Relaxed structures from a DFT study of these cases, among others:
- the reaction HCl(g) → HCl(surface, split or whole) on a rearranged form of amorphous SiO2 with free OH, after adsorbing 0.7 HCl per nm²
- the removal of one surface atom as H2O(g) on a rearranged form of amorphous SiO2 with free OH, after adsorbing 0.7 HCl per nm²
- a rearranged form of amorphous SiO2 with free OH, after adsorbing 1.4 HCl per nm²
- the reaction HCl(g) → HCl(surface, split or whole) on a rearranged form of amorphous SiO2 with free OH, after adsorbing 2.8 HCl per nm²
- the removal of one surface atom as H2O(g) on a rearranged form of amorphous SiO2 with free OH, after adsorbing 2.8 HCl per nm²
- the reaction HCl(g) → HCl(surface, split or whole) on a rearranged form of amorphous SiO2 with free OH, after adsorbing 4.1 HCl per nm²
- the removal of one surface atom as SiCl4(g) on a rearranged form of amorphous SiO2 with free OH, after adsorbing 4.1 HCl per nm²
- the removal of one surface atom as H2O(g) on a rearranged form of amorphous SiO2 with free OH, after adsorbing 4.1 HCl per nm²

They can include metastable forms and reference structures, such as a clean host or a free molecule. Learned potentials proposed many of the starting structures, and made any amorphous part.

The surface at one coverage (Cl6H14O58Si29), relaxed in r2SCAN+rVV10 with the first 34 atoms held:
107
Lattice="12.0481 0 0 -0.1842 12.0409 0 0 0 30" pbc="T T F"
H 6.495 8.504 2
H 1.397 2.37 2.221
H 5.891 4.253 2.189
H 11.44 11.547 2.236
O 0.269 11.591 2.618
O 0.771 2.226 2.933
O 8.161 3.645 3.092
H 10.633 4.226 3.212
Si 6.606 3.958 3.436
Si 6.571 8.685 3.449
Si 0.771 0.764 3.654
O 7.192 10.182 3.744
H 2.94 4.14 3.884
Si 9.444 3.98 4.027
O 5.941 2.668 4.147
O 7.549 7.546 4.092
O 5.076 8.57 4.086
O 2.237 0.405 4.21
O 6.488 5.182 4.481
O 9.145 0.083 4.704
O 11.695 0.874 4.784
O 9.067 5.368 4.81
O 3.884 10.753 4.875
O 9.703 2.679 4.951
Si 7.654 6.183 4.968
Si 7.948 10.878 5
Si 3.326 0.06 5.347
Si 10.2 1.178 5.301
Si 4.285 9.267 5.312
O 8.806 9.659 5.647
O 2.968 8.441 5.835
O 6.863 11.426 6.101
O 5.329 9.28 6.562
O 2.308 11.819 6.685
Si 2.867 4.253 5.319
O 4.432 1.181 5.628
Si 5.272 2.549 5.621
O 2.68 5.83 5.57
O 1.666 3.384 5.984
O 4.27 3.766 5.959
O 7.439 6.455 6.533
Si 2.993 7.01 6.598
O 6.413 2.603 6.739
O 10.261 1.142 6.93
O 4.491 6.881 7.231
Si 9.173 9.609 7.248
O 11.486 3.423 7.382
Si 1.042 3.218 7.475
O 10.621 10.247 7.564
O 8.813 3.231 7.654
O 9.16 8.066 7.724
Si 6.961 11.539 7.72
O 1.899 6.963 7.768
Si 5.193 8.227 7.817
Si 10.248 2.489 7.857
Si 7.907 7.068 7.936
Si 7.412 2.493 7.988
Si 2.016 0.266 8.141
O 1.382 1.754 8.065
O 8.035 10.391 8.114
O 7.719 0.92 8.216
O 1.665 4.383 8.414
O 5.519 11.362 8.436
O 6.618 7.891 8.499
O 0.754 11.234 8.689
Si 1.473 5.901 8.912
Si 11.466 10.38 8.949
O 8.323 5.954 9.006
O 4.234 8.791 8.986
O 3.309 0.301 9.102
O 6.782 3.111 9.334
O -0.068 6.25 9.256
O 10.413 2.167 9.425
O 11.787 8.88 9.449
Si 4.569 11.895 9.652
O 2.358 6.184 10.245
Si 11.542 7.487 10.218
O 5.462 1.091 10.382
Si 9.065 5.875 10.439
Cl 10.362 11.248 10.406
O 9.844 4.491 10.528
Si 5.891 2.63 10.605
O 10.016 7.178 10.636
Si 4.242 9.104 10.574
Cl 4.237 3.794 10.688
O 4.38 10.7 10.73
Si 10.373 2.985 10.832
H 6.279 8.158 10.82
O 5.472 8.317 11.322
O 2.903 8.568 11.29
Cl 0.24 3.14 11.489
Si 2.067 7.193 11.49
O 0.475 7.491 11.516
O 9.494 2.236 11.931
O 6.784 2.757 11.939
Cl 7.667 5.988 11.906
H 8.534 2.406 12.001
H 6.441 3.277 12.707
H 5.373 7.458 12.811
O 2.587 6.579 12.898
H 2.357 5.67 13.206
H 4.004 6.915 13.423
O 4.987 7.065 13.637
H 5.369 6.1 13.84
Cl 2.494 3.806 14.121
H 3.841 3.985 14.207
Cl 5.698 4.389 14.27

The surface at one coverage (Cl6H14O58Si29), relaxed in r2SCAN+rVV10 with the first 34 atoms held:
107
Lattice="12.0481 0 0 -0.1842 12.0409 0 0 0 30" pbc="T T F"
H 6.495 8.504 2
H 1.397 2.37 2.221
H 5.891 4.253 2.189
H 11.44 11.547 2.236
O 0.269 11.591 2.618
O 0.771 2.226 2.933
O 8.161 3.645 3.092
H 10.633 4.226 3.212
Si 6.606 3.958 3.436
Si 6.571 8.685 3.449
Si 0.771 0.764 3.654
O 7.192 10.182 3.744
H 2.94 4.14 3.884
Si 9.444 3.98 4.027
O 5.941 2.668 4.147
O 7.549 7.546 4.092
O 5.076 8.57 4.086
O 2.237 0.405 4.21
O 6.488 5.182 4.481
O 9.145 0.083 4.704
O 11.695 0.874 4.784
O 9.067 5.368 4.81
O 3.884 10.753 4.875
O 9.703 2.679 4.951
Si 7.654 6.183 4.968
Si 7.948 10.878 5
Si 3.326 0.06 5.347
Si 10.2 1.178 5.301
Si 4.285 9.267 5.312
O 8.806 9.659 5.647
O 2.968 8.441 5.835
O 6.863 11.426 6.101
O 5.329 9.28 6.562
O 2.308 11.819 6.685
Si 2.86 4.263 5.328
O 4.446 1.17 5.636
Si 5.279 2.544 5.622
O 2.71 5.841 5.583
O 1.625 3.454 6.014
O 4.253 3.74 5.97
O 7.491 6.419 6.551
Si 2.994 7.022 6.62
O 6.457 2.615 6.707
O 10.227 1.095 6.918
Si 9.226 9.614 7.225
O 4.486 6.896 7.264
Si 1.018 3.255 7.511
O 11.453 3.356 7.464
O 10.681 10.242 7.514
O 9.203 8.078 7.707
Si 6.967 11.529 7.719
O 8.831 3.192 7.782
O 1.874 6.989 7.769
Si 5.207 8.242 7.837
Si 10.238 2.39 7.913
Si 7.946 7.083 7.939
Si 7.388 2.495 8.009
Si 2.054 0.308 8.14
O 1.458 1.81 8.076
O 8.102 10.424 8.11
O 7.684 0.918 8.239
O 6.662 7.932 8.448
O 1.551 4.445 8.468
O 5.546 11.303 8.459
O 0.763 11.324 8.704
Si 1.405 5.979 8.942
Si 11.45 10.503 8.93
O 4.272 8.785 9.033
O 3.362 0.329 9.076
O 8.377 6.057 9.1
O 6.665 3.124 9.299
O 11.933 6.416 9.305
O 10.45 1.883 9.42
O 11.738 9.067 9.588
Si 4.591 11.874 9.656
O 10.472 11.331 9.915
H 7.994 10.158 10.042
O 2.322 6.2 10.262
Si 11.526 7.642 10.302
O 5.5 1.054 10.395
Si 10.438 0.752 10.569
Si 8.866 6.248 10.639
Si 4.344 9.088 10.631
Si 5.981 2.565 10.663
O 9.985 7.422 10.738
O 4.324 10.713 10.755
O 7.627 10.191 10.936
Cl 4.442 3.79 11.111
O 9.027 0.649 11.343
Cl 9.693 4.515 11.282
O 3.032 8.49 11.347
O 5.695 8.517 11.315
H 6.438 9.187 11.278
H 7.968 11.019 11.315
H 6.888 7.188 11.412
Si 2.091 7.19 11.535
H 8.48 1.414 11.614
O 7.608 6.55 11.611
O 0.519 7.605 11.554
Cl 11.979 1.179 11.816
O 7.074 2.49 11.856
H 3.73 11.706 12.466
H 7.064 3.165 12.563
H 7.219 5.613 12.999
Cl 2.572 6.251 13.246
Cl 3.572 0.59 13.294
Cl 6.932 4.788 13.985

The surface at one coverage (Cl8H16O58Si29), relaxed in r2SCAN+rVV10 with the first 34 atoms held:
111
Lattice="12.0481 0 0 -0.1842 12.0409 0 0 0 30" pbc="T T F"
H 6.495 8.504 2
H 1.397 2.37 2.221
H 5.891 4.253 2.189
H 11.44 11.547 2.236
O 0.269 11.591 2.618
O 0.771 2.226 2.933
O 8.161 3.645 3.092
H 10.633 4.226 3.212
Si 6.606 3.958 3.436
Si 6.571 8.685 3.449
Si 0.771 0.764 3.654
O 7.192 10.182 3.744
H 2.94 4.14 3.884
Si 9.444 3.98 4.027
O 5.941 2.668 4.147
O 7.549 7.546 4.092
O 5.076 8.57 4.086
O 2.237 0.405 4.21
O 6.488 5.182 4.481
O 9.145 0.083 4.704
O 11.695 0.874 4.784
O 9.067 5.368 4.81
O 3.884 10.753 4.875
O 9.703 2.679 4.951
Si 7.654 6.183 4.968
Si 7.948 10.878 5
Si 3.326 0.06 5.347
Si 10.2 1.178 5.301
Si 4.285 9.267 5.312
O 8.806 9.659 5.647
O 2.968 8.441 5.835
O 6.863 11.426 6.101
O 5.329 9.28 6.562
O 2.308 11.819 6.685
Si 2.938 4.263 5.351
O 4.443 1.171 5.638
Si 5.316 2.519 5.629
O 2.828 5.835 5.687
O 1.742 3.382 6.027
O 4.337 3.748 5.984
O 7.325 6.476 6.513
O 6.528 2.551 6.677
Si 2.852 7.075 6.701
O 10.281 1.109 6.921
Si 9.134 9.541 7.266
Si 1.184 3.188 7.544
O 11.614 3.293 7.493
O 8.903 3.228 7.722
O 1.545 6.951 7.652
O 4.167 7.112 7.668
O 9.022 8.009 7.745
O 10.602 10.091 7.655
Si 7.027 11.579 7.703
Si 10.309 2.423 7.892
Si 7.476 2.486 7.969
Si 7.715 7.077 7.955
Si 5.063 8.441 7.954
O 8.04 10.398 8.125
Si 2.058 0.203 8.172
O 7.839 0.928 8.22
O 1.677 1.781 8.189
O 5.55 11.548 8.331
O 1.764 4.412 8.435
O 6.484 7.974 8.527
O 0.625 11.351 8.621
Si 1.339 5.91 8.89
O 8.006 5.901 8.996
O 4.234 9.414 8.971
Si 11.352 10.535 9.02
O 6.699 3.074 9.236
O 3.097 11.881 9.182
Si 4.426 10.987 9.325
O 10.444 2.014 9.437
O 11.861 5.939 9.398
O 11.688 9.211 9.89
O 10.44 11.477 9.958
H 3.202 6.303 10.226
O 2.236 6.381 10.173
Si 10.447 0.896 10.594
Si 8.222 5.824 10.608
Si 6.375 3.42 10.773
O 9.727 5.282 10.832
Cl 4.37 3.636 10.928
Si 11.256 5.751 10.905
H 1.968 7.825 11.074
O 7.168 4.746 11.196
Cl 5.151 11.174 11.219
O 8.053 7.255 11.321
O 9.041 0.891 11.382
Si -0.059 8.672 11.383
H 7.142 7.506 11.545
O 11.685 1.274 11.592
O 11.371 7.208 11.616
O 1.573 8.592 11.561
H 11.816 2.224 11.738
O 0.003 4.587 11.711
Cl 4.845 7.26 11.725
O 6.815 2.213 11.754
H 0.835 4.835 12.146
H 1.153 0.592 12.235
Si 8.1 1.576 12.488
H 2.53 9.071 12.56
Cl 2.374 0.434 12.678
H 4.064 8.588 12.672
H 3.512 6.079 12.806
Cl 11.316 9.943 12.798
H 3.672 10.169 12.84
O 3.39 9.275 13.107
Cl 9.144 3.01 13.473
Cl 2.548 5.533 13.532
Cl 7.474 0.179 13.808

The surface at one coverage (Cl8H16O58Si29), relaxed in r2SCAN+rVV10 with the first 34 atoms held:
111
Lattice="12.0481 0 0 -0.1842 12.0409 0 0 0 30" pbc="T T F"
H 6.495 8.504 2
H 1.397 2.37 2.221
H 5.891 4.253 2.189
H 11.44 11.547 2.236
O 0.269 11.591 2.618
O 0.771 2.226 2.933
O 8.161 3.645 3.092
H 10.633 4.226 3.212
Si 6.606 3.958 3.436
Si 6.571 8.685 3.449
Si 0.771 0.764 3.654
O 7.192 10.182 3.744
H 2.94 4.14 3.884
Si 9.444 3.98 4.027
O 5.941 2.668 4.147
O 7.549 7.546 4.092
O 5.076 8.57 4.086
O 2.237 0.405 4.21
O 6.488 5.182 4.481
O 9.145 0.083 4.704
O 11.695 0.874 4.784
O 9.067 5.368 4.81
O 3.884 10.753 4.875
O 9.703 2.679 4.951
Si 7.654 6.183 4.968
Si 7.948 10.878 5
Si 3.326 0.06 5.347
Si 10.2 1.178 5.301
Si 4.285 9.267 5.312
O 8.806 9.659 5.647
O 2.968 8.441 5.835
O 6.863 11.426 6.101
O 5.329 9.28 6.562
O 2.308 11.819 6.685
Si 2.839 4.257 5.327
O 4.446 1.17 5.635
Si 5.274 2.548 5.623
O 2.681 5.835 5.597
O 1.594 3.446 5.996
O 4.232 3.735 5.968
O 7.467 6.428 6.548
Si 3.001 7.021 6.617
O 6.451 2.637 6.709
O 10.212 1.073 6.911
O 4.499 6.898 7.24
Si 9.213 9.614 7.238
Si 1.003 3.237 7.498
O 11.437 3.319 7.5
O 10.685 10.212 7.537
O 9.169 8.071 7.707
Si 6.976 11.527 7.719
O 8.826 3.177 7.812
O 1.923 6.979 7.817
Si 5.189 8.248 7.84
Si 10.216 2.348 7.922
Si 7.911 7.085 7.945
Si 7.365 2.504 8.024
Si 2.08 0.315 8.14
O 1.468 1.806 8.069
O 8.11 10.438 8.112
O 7.664 0.927 8.245
O 1.541 4.426 8.439
O 5.543 11.299 8.433
O 6.627 7.922 8.481
O 0.791 11.329 8.69
Si 11.521 10.445 8.913
Si 1.684 5.917 9.014
O 4.207 8.786 9.009
O 3.385 0.346 9.078
O 8.345 6.022 9.082
O 6.632 3.134 9.308
O 10.408 1.758 9.402
O -0.113 8.998 9.476
Si 4.622 11.887 9.646
O 0.369 6.4 9.791
O 10.593 11.215 10
Cl 3.268 5.835 10.278
O 5.567 1.021 10.398
Si 11.696 7.71 10.404
Si 9.064 6.167 10.527
O 10.126 7.38 10.505
Si 10.564 0.669 10.568
Si 4.052 9.15 10.578
Si 6.076 2.516 10.713
O 4.388 10.715 10.729
Cl 9.943 4.421 11.011
O 2.555 8.837 11.083
O 4.857 3.321 11.344
O 9.224 0.615 11.486
H 8.562 1.368 11.535
O 5.152 8.419 11.531
Cl 0.113 1.241 11.677
O 7.381 2.414 11.704
O 8.045 6.662 11.686
H 6.521 8.978 11.743
H 4.999 4.158 11.83
H 7.888 8.142 11.819
O 7.54 9.109 11.762
H 5.056 7.53 11.95
O 0.225 8.013 11.885
H 7.248 6.184 12.062
Si 1.617 8.651 12.392
H 7.859 9.678 12.52
H 7.267 2.65 12.647
H 8.877 11.797 12.692
Cl 5.58 5.8 12.959
Cl 1.28 10.446 13.248
Cl 2.485 7.415 13.726
Cl 8.67 10.979 13.776
H 6.463 4.39 14.124
Cl 7.081 3.348 14.663

The surface at one coverage (Cl8H16O58Si29), relaxed in r2SCAN+rVV10 with the first 34 atoms held:
111
Lattice="12.0481 0 0 -0.1842 12.0409 0 0 0 30" pbc="T T F"
H 6.495 8.504 2
H 1.397 2.37 2.221
H 5.891 4.253 2.189
H 11.44 11.547 2.236
O 0.269 11.591 2.618
O 0.771 2.226 2.933
O 8.161 3.645 3.092
H 10.633 4.226 3.212
Si 6.606 3.958 3.436
Si 6.571 8.685 3.449
Si 0.771 0.764 3.654
O 7.192 10.182 3.744
H 2.94 4.14 3.884
Si 9.444 3.98 4.027
O 5.941 2.668 4.147
O 7.549 7.546 4.092
O 5.076 8.57 4.086
O 2.237 0.405 4.21
O 6.488 5.182 4.481
O 9.145 0.083 4.704
O 11.695 0.874 4.784
O 9.067 5.368 4.81
O 3.884 10.753 4.875
O 9.703 2.679 4.951
Si 7.654 6.183 4.968
Si 7.948 10.878 5
Si 3.326 0.06 5.347
Si 10.2 1.178 5.301
Si 4.285 9.267 5.312
O 8.806 9.659 5.647
O 2.968 8.441 5.835
O 6.863 11.426 6.101
O 5.329 9.28 6.562
O 2.308 11.819 6.685
Si 2.842 4.259 5.327
O 4.448 1.169 5.638
Si 5.272 2.549 5.619
O 2.696 5.84 5.576
O 1.604 3.455 6.017
O 4.234 3.735 5.969
O 7.495 6.418 6.55
Si 2.996 7.017 6.612
O 6.451 2.644 6.702
O 10.228 1.098 6.917
O 4.494 6.887 7.24
Si 9.219 9.624 7.234
Si 1.017 3.248 7.521
O 11.45 3.35 7.519
O 10.683 10.242 7.517
O 9.204 8.083 7.703
Si 6.972 11.53 7.721
O 8.831 3.194 7.795
O 1.891 6.976 7.775
Si 5.216 8.227 7.824
Si 10.228 2.376 7.93
Si 7.959 7.08 7.939
Si 7.381 2.508 8.001
Si 2.054 0.302 8.138
O 1.447 1.798 8.076
O 8.104 10.438 8.112
O 7.672 0.933 8.223
O 1.586 4.427 8.471
O 6.661 7.908 8.45
O 5.556 11.317 8.478
O 0.782 11.302 8.701
Si 1.439 5.959 8.95
Si 11.476 10.467 8.922
O 4.28 8.755 9.028
O 3.361 0.346 9.072
O 8.414 6.047 9.083
O 6.649 3.132 9.293
O -0.081 6.377 9.323
O 10.408 1.821 9.429
O 11.784 9.024 9.551
Si 4.582 11.888 9.663
O 10.535 11.274 9.954
O 2.366 6.187 10.262
Si 11.565 7.619 10.301
O 5.469 1.075 10.415
Si 10.315 0.669 10.549
Si 8.908 6.23 10.619
Si 4.358 9.11 10.611
Si 6.025 2.562 10.673
O 10.028 7.404 10.743
O 4.327 10.716 10.739
O 8.803 0.425 11.101
H 6.186 7.78 11.216
H 8.12 10.932 11.225
Cl 4.553 3.791 11.295
Cl 9.743 4.503 11.267
O 5.787 8.672 11.261
H 7.103 9.591 11.292
O 8.05 9.935 11.344
O 3.095 8.463 11.367
H 8.27 1.169 11.473
O 7.581 6.616 11.467
Si 2.133 7.175 11.537
O 0.567 7.605 11.547
O 7.223 2.466 11.763
Cl 11.563 1.208 12.047
H 8.394 9.73 12.314
H 7.605 6.516 12.447
H 7.072 2.658 12.71
Cl 2.595 6.229 13.248
Cl 6.172 11.417 13.787
Cl 8.829 9.561 14.056
H 7.282 10.671 14.057
H 8.101 7.796 14.4
Cl 7.603 6.545 14.515
H 6.759 1.343 14.655
Cl 6.912 2.629 14.843
